methyl-functionalized amorphous SiO$_{2}$ (model of SiOCH) with 2.8 Si-CH$_{3}$/nm² and 1.4 OH/nm², butanoic acid adsorbed, 1.45 nm² supercell by r2SCAN+rVV10 (remark: one patch of a glass that a learned potential made; the slab may have a lower form) => shortest distance from the molecule's O to the surface's H 1.73 Å, shortest distance from the molecule's H to the surface's O 1.87 Å, net Bader charge of the adsorbed molecule 0.01 e
amorphous Si$_{3}$N$_{4}$ with 4.3 NH$_{2}$ and 4.3 NH per 100 Å² of surface, MoO2Cl2 adsorbed on a full inhibitor layer of CF3COOH (bound by CF3COOH + NH2* → C2O2F3* + NH3; 3.4 per nm²), 1.16 nm² supercell by r2SCAN+rVV10 (remark: one patch of a glass that a learned potential made; the slab has a lower form) => shortest distance from the molecule's O to the surface's H 2.02 Å, shortest distance from the molecule's Mo to the surface's N 2.36 Å, height of the precursor's Mo above the undisturbed layer's top heavy atom -2.1 Å, net Bader charge of the adsorbed molecule -0.12 e